Simulation summary

| Compound | Case | Functional | Remark | ⁷¹Ga quadrupole coupling C_Q (eQV_zz/h) [MHz] |
|---|---|---|---|---|
| InGaZnO4 (amorphous, low density, 4.75 g/cm³) | Ga atom (bonded to 4 O; 3.86 Å from the defect) at interstitial H (charge +1; as a hydroxyl; nearest metals In at 2.8 Å, In at 2.8 Å, Ga at 2.8 Å, In at 2.9 Å and Ga at 2.9 Å) | HSE06 on r2SCAN geometries | such values missed their lab check; a learned potential made the glass; the sign means little, as η is near 1 | 17.2 |